Computed values

| compound | symmetry | case | theory | result |
|---|---|---|---|---|
| BaBi2O4 | C2/m | sheet, 2 layers | r²SCAN+D4 | electron affinity 1.7 eV |
| AgCuSb | No. 129 | (100) surface, 12.5-Å-thick slab | WC | electronic DOS in a window of about ±0.2 eV centered on the Fermi energy 0.350 states/eV per atom |
| Ti3GaC | No. 127 | (101) surface, 11.8-Å-thick slab | r2SCAN | work function Φ 3.4 eV |
| CsTi5Se8 | No. 12 | Bi_{Se} defect (site 3 of 4), substituted fraction x = 1/16 | r2SCAN | unit cell dimension a 19.26 Å; unit cell dimension b 3.676 Å; lattice parameter c 9.308 Å; average bond length at the dopant site (3 nearest neighbors) 2.798 Å; per-atom volume change ΔV/V0 1.883 % |